DFT results

the reaction Ru(OH)* → RuO* + H* on Ru(10-11)
functional: RPBE//rev-vdW-DF2
remark: this method puts whole depositions too far uphill
ΔE of reaction with adsorbates at infinite separation: 0.17 eV

7 at.% F-doped silica glass (SiOF) modeled as Si36F8O68, reaction Si-F + HBr → Si-Br + HF of one molecule with one Si-F bond, single representative site, d(Si–F) = 1.57 Å, attacked Si coordination: 1 F + 3 O, leaving F coordination: 1 Si
functional: r²SCAN on r²SCAN+rVV10 geometries
remark: the same calculation in r2SCAN+rVV10 missed its lab check on reaction energies; the glass is a bond-switching model
energy of reaction (referenced to the free gas and pristine glass, with the byproduct desorbed to the gas phase, negative when favorable): 0.96 eV